When TiAlSiN in No. 186 is calculated with PBEsol+DMFT, the largest persistent d-electron local moment in the paramagnet is 0.206 μ_B, the largest instantaneous d-shell magnetic moment is 1.622 μ_B and the mass enhancement m*/m is 1.174.

We ran PBEsol+DMFT on WMnSrBaO6 in No. 216 and found that its largest persistent d-electron local moment in the paramagnet is 4.791 μ_B and its largest instantaneous d-shell magnetic moment is 4.812 μ_B.

When In2SeMoO8 in No. 65 is calculated with PBEsol+DMFT, the largest persistent d-electron local moment in the paramagnet is 0.109 μ_B, the largest instantaneous d-shell magnetic moment is 1.563 μ_B and the mass enhancement m*/m is 1.075.

We ran PBEsol+DMFT on Al2Co in No. 225 and found that its largest persistent d-electron local moment in the paramagnet is 0.117 μ_B, its largest instantaneous d-shell magnetic moment is 1.305 μ_B and its mass enhancement m*/m is 1.256.